At the SevenNet-0 (machine-learned potential) level, NbOS (No. 65) shows a bulk modulus of 166 GPa.